First-principles data

1. MgHgSn₂As₄ (I4̄): r²SCAN+rVV10 calculated bandgap 0.17 eV
2. monoclinic Cr₃Te₄: DFT (r2SCAN) magnetic moment 1.43 μB/atom [observed: saturation moment per atom = 0.986 μB (monoclinic)]